r2SCAN+SOC gives the (0001) face of rhombohedral La2Pd6P (R-3m) (22.6 Å film) a workfunction of 4.1 eV.
Measurements on ZnTe (zincblende (B3), F-43m) find a formation enthalpy of -120 kJ/mol (298 K). PET-OMat-S+D3(BJ) (machine-learned potential) predicts that hexagonal zinc telluride (P63mc) has a formation energy per atom of -0.4 eV/atom.
DFT (r2SCAN) gives the (100) face of tetragonal HgZn2Te3 (I-4m2) (8.8 Å film) a calculated smallest direct gap of 1.529 eV.
HISS gives the (101) face of tetragonal Ti5AlPb2 (I4/mcm) (4.6 Å film) a workfunction of 4.0 eV.
r2SCAN+D3(BJ) gives a freestanding sheet of monoclinic TiGeTe6 (C2/m) (2 layers) an ionization potential of 4.9 eV.
r2SCAN+rVV10 gives hexagonal Pd2Ge a density of states within about 0.4 eV of the Fermi energy of 0.242 states/eV per atom.
MACE-MPA-0 (machine-learned potential) gives tetragonal Ti3MoCo2 (P4/mmm) a mean atomic volume of 14 Å³ per atom.
DFT (r2SCAN) gives the point defect Va_F⁰ (next to 1 Li) in tetragonal Li2CaHfF8 (I-4) (24-atom cell, from the pure elements) a formation energy of 6.8 eV.
OFR2 gives Ba2Mg2Au2Si3Ge (C2) (remark: doubtful: it includes the strain energy of another functional's geometry) a formation energy per atom of -0.5 eV/atom.
r2SCAN+SOC gives the point defect Li_i⁰ in cubic ordered BaZr0.5Ti0.5O3 (Fm-3m) (40-atom cell, from the pure elements) (remark: doubtful: it includes the strain energy of another functional's geometry) a formation energy of 1.2 eV.
hybrid DFT (HSE06) gives the point defect S_O in orthorhombic lead dioxide (Pnnm) (1 in 16) a ΔE_sub of 2.3 eV.
DFT (r2SCAN) gives the point defect In_Mg in tetragonal BaCa2Mg (P4/mmm) (1 in 8) a density of states within about 0.4 eV of the Fermi energy of 1.109 states/eV per atom.
HSEsol gives the (100) face of tetragonal MnAu2Ag (I-4m2) (8.0 Å film) a total magnetic moment per atom of 1.2 μ_B/atom.
mBEEF predicts that orthorhombic Ca4MgTe5 (Immm) has a mean atomic volume of 32 Å³ per atom.
r2SCAN+rVV10 predicts that tetragonal RhNi4Cu15 (P4/mmm) (remark: doubtful: it includes the strain energy of another functional's geometry) has a formation energy per atom of 0.0 eV/atom.
r2SCAN+SOC predicts that the (100) face of tetragonal CaIrPtSi2 (P4/nmm) (8.2 Å film) has a density of states within about 0.2 eV of the Fermi energy of 0.496 states/eV per atom.